Calculated properties

## SnGeTe2 (P4/mmm)
HSE06 results
remark: doubtful: it includes the strain energy of another functional's geometry
energy of mixing from SnTe and GeTe in the Fm-3m structure: 40.12 meV/atom